DFT results

Li segregated at the Σ5 (310)[001] symmetric tilt grain boundary in fcc Cu, 0.81 nm² per solute atom | r2SCAN (remark: only its sign was checked against measurements) | Rice-Wang embrittlement energy per solute atom, signed negative for embrittlers and positive for cohesion enhancers, solute not redistributed after cleavage -0.18 eV | change in the Griffith work of interfacial separation due to the solute (solute left at the site where cleavage finds it) -0.04 J m⁻²
the aqueous conversion of [Ti(H2PO4)2(OH)3(H2O)]⁻ (octahedral, singlet, ligand bound by 2 phosphoryl O, protonated at phosphoryl O ×4) to [Ti(HPO4)2(OH)(H2O)2]⁻ (octahedral, singlet, ligand bound by 3 phosphoryl O, protonated at phosphoryl O ×2), balanced by liquid water; ligand, in any protonation state: phosphate | LC-ωPBE-D3(BJ)/SMD//B3LYP-D4 with no outer waters (remark: not checked against measurements) | standard Gibbs energy change (ΔG°, 25 °C) 1.1 kJ mol⁻¹
undercoordinated C atom with three Si neighbours near the interface of 4H-SiC/SiO2 on the polar faces of the 4H-SiC, 0.8 Å into the 4H-SiC from interface 2, the C face, (000-1), of 4H-SiC against SiO2, total charge +1, reaction: C-H → bare C + H in a nearby bond | HSE06 (remark: one path at one site in one model; this method missed its lab check) | energy of the transition state relative to the neutral passivated site alone and a hole at the valence edge of 4H-SiC 3.08 eV
2H-AlN, lithium–lithium defect pair (Li_Al–Li_Al), lowest formation energy configuration for each q | HSE06 (remark: the pair may not be bound; not checked against measurements) | variation in defect formation energy with Fermi level at the top of the valence band, charge state -2, isotropic volume change of -1.5% 144 meV | variation in defect formation energy with Fermi level at the top of the valence band, charge state -2, isotropic volume change of +1.5% -160 meV | change in defect formation energy at -2% biaxial strain in the (001) plane for charge state -2, with the Fermi level at the VBM 674 meV | change in defect formation energy at +2% biaxial strain in the (001) plane for charge state -2, with the Fermi level at the VBM -856 meV | ΔE_form (-1% strain, uniaxial stress ∥ [100], q = -2, EF at VBM, most stable orientation) 124 meV | ΔE_form (+1% strain, uniaxial stress ∥ [100], q = -2, EF at VBM, most stable orientation) -169 meV